Simulation summary

α-quartz SiO$_{2}$, As$_{O}$, overall spin moment 0 μB when the defect charge is +3, 1 μB when it is +2 by DFT-r2SCAN (remark: it has rearranged away from the named sites; an unsure charge correction; a lower state was found; such values missed their lab check) -> free-to-bound emission linewidth at 0 K (electron capture in charge state +3) 0.60 eV
AlN, Cl$_{N}$, ground-state structure at each charge state q by DFT-HSE06 (remark: not checked against measurements) -> double donor level (+/2+) above E$_{v}$ 4.69 eV, ∂(ε(+2/+1) − E$_{VBM}$)/∂P 13 meV/GPa, rate of change with pressure of E$_{C}$ − E$_{T}$ for the (+2/+1) level 30 meV/GPa
tetragonal (P42/nmc) HfO$_{2}$ co-doped with 6.25 at.% Gd and 6.25 at.% Nb (cation basis), stress-free, Hf$_{28}$Gd$_{2}$Nb$_{2}$O$_{64}$ SQS supercell, one configuration by r2SCAN+rVV10 (remark: the tetragonal cell is distorted, and is tetragonal only on average) -> effective coordination number of Gd 7.7, average bond length l$_{av}$ of Gd 2.334 Å, effective coordination number of Hf 6.6, average bond length l$_{av}$ of Hf 2.135 Å, effective coordination number of Nb 4.5, average bond length l$_{av}$ of Nb 1.924 Å
fluorine-passivated wurtzite ZnO(10-10) with 11.9 fluorine atoms per nm², reaction Zn* + 2 F* + Si(CH3)3(OCH3)(g) → Zn vacancy + ZnF(OCH3)(g) + SiF(CH3)3(g) at a top Zn atom (originally bonded to 4 F and 1 O), 1.34 nm² supercell by RPBE//r2SCAN+rVV10 (remark: r2SCAN+rVV10 missed its lab check on which materials etch; the surface is metastable, as it has a lower form) -> ΔE$_{overall}$ per atom removed 1.18 eV
amorphous Ga2O3, O atom (bonded to 2 Ga at 1.80 to 1.81 Å), defect-free, quenched sample 2 by DFT-r2SCAN (remark: such values missed their lab check; a learned potential made the glass) -> C_Q (e²qQ/h) of ¹⁷O -6.71 MHz, asymmetry parameter η of the electric field gradient tensor 0.72
aqueous-phase [Cu(H$_{2}$NSO$_{3}$)(H$_{2}$O)$_{5}$]+, octahedral, doublet, ligand bound by 1 amide N; ligand, in any protonation state: sulfamate by ωB97M-V/SMD//B3LYP-D4 with 12 explicit outer waters -> total outer-water charge (IAO) 0.41 e
an isolated pair of neutral Na and Xe atoms, lowest electronic state found by scalar-relativistic r2SCAN -> HOMO level at 3.25 Å separation -2.83 eV, HOMO level at 3.5 Å separation -2.91 eV, HOMO level at 3.75 Å separation -2.97 eV
cubic Al$_{3}$Sc (No. 221), Sb$_{Sc}$ by DFT-r2SCAN -> ΔV$_{rel}$, 216-site supercell 10.5 Å^3, minimum interatomic distance between the defect atom and Al 2.92 Å, Bader charge on the Sb point-defect atom -1.09 e
Ir (Fm-3m), free-standing 0.81 nm diameter [111] nanowire, 24 atoms per repeat, 300 K, current along the wire by PBEsol on rescaled r2SCAN geometries (remark: not checked against measurements; functionals differ widely on its moments; the k-mesh may miscount a channel) -> ballistic Landauer conductance 3.67 G₀, ballistic conductance per unit area 0.559 ×10¹⁵ S/m², (G$_{bal}$/A)/(G$_{bal}$/A)_bulk 0.290, σ/σ$_{bulk}$ (same constant τ) 0.0478
am-InGaZnO$_{4}$, Ga atom (bonded to 4 O at 1.79 to 1.96 Å), quenched sample no. 4, free of defects by HSE06 on r2SCAN geometries (remark: such values missed their lab check; a learned potential made the glass) -> ⁷¹Ga quadrupolar coupling constant C_Q 27.3 MHz
Si(111) whose top-layer Si atoms each carry one Cl, etch step (*Si)3SiCl + HF(g) → (*Si)2SiClF + *SiH (HF breaking the Si-Si back bond), 1.15 nm² supercell by rev-vdW-DF2//r2SCAN+rVV10 (remark: not checked against measurements) -> adsorption energy before reaction (negative if bound) -0.13 eV
(111)-oriented CoSi$_{2}$ with a bare surface ending in the atomic planes Si, Co, Si, surface Co atom (bonded to 7 Si, and to Si of the adsorbate; 0.5 Å below the adsorbate-free surface's top heavy atom) beside reacted SiH2Cl2 (split into ClH2Si (on Co and Si) and Cl (on Co and Si)), at a coverage of 0.91/nm² by PBEsol ΔSCF on r2SCAN+rVV10 geometries (remark: its lab check passed, but had no case like this; other products may be lower) -> Co 2p3/2 core-level shift with respect to the substrate line 0.30 eV
dissociative electron capture by gaseous TiF$_{2}$(NH$_{3}$) to give TiF(NH$_{3}$)⁻ and atomic fluorine by ωB97M-V//ωB97X-D3(BJ) (remark: not checked against measurements) -> thermochemical reaction threshold ΔE(0 K) 6.18 eV
pristine (100) surface of TiN, MoO2Br2 adsorbed on a full inhibitor layer of acetic acid (bound by AcOH → C2H3O2* + ½ H2; 5.6 per nm²), surface cell area 1.78 nm² by optB88-vdW//r2SCAN+rVV10 (remark: not checked against measurements; the adsorbed precursor is ionized, so this holds only at about one per cell) -> adsorption energy for molecular (undissociated) adsorption, negative if favorable -0.85 eV
*HCOOH → *CHOH + *O on Mo(110) predosed with oxygen to 6.2 atoms nm⁻², supercell area of 1.12 nm² by harmonic transition-state theory on rev-vdW-DF2 (remark: this method missed its lab check on clean surfaces' barriers; the layer rearranges into a higher form than its reference, and a lower one may exist; the barrier may be too high, as the path starts above the reactants' lowest state) -> log10 of the rate constant of the forward reaction in s⁻¹ at 200 °C 9.5, log10 of the rate constant of the forward reaction in s⁻¹ at 300 °C 10.2, log10 of the rate constant of the forward reaction in s⁻¹ at 400 °C 10.6
amorphous In-Zn mixed oxide with a molar In-to-Zn ratio of 1:3, Zn atom (bonded to 5 O; 2.44 Å from the defect) at interstitial H (charge +1; as a hydroxyl; nearest metals Zn at 2.4 Å, Zn at 2.4 Å, Zn at 2.4 Å, In at 2.5 Å and In at 2.7 Å) by DFT-r2SCAN (remark: not checked against measurements; a learned potential made the glass; without the cell's charged background, about 0.2 eV higher per unit of positive charge; with the core hole its sign may differ) -> initial-state chemical shift of the Zn 1s binding energy from its mean in the defect-free film -0.37 eV, initial-state zinc 1s core-electron binding energy minus that of the same atom without the defect 0.11 eV